First-principles data

We ran PET-OMat-S+D3(BJ) (machine-learned potential) on Al3P2As (space group Imm2) and found that its E − E(Pmn21 ordering) is -1.654 meV per atom. We ran GGA-PBEsol on HfSi5N8 (space group R-3m) and found that its mean atomic volume is 9.2 Å3/atom.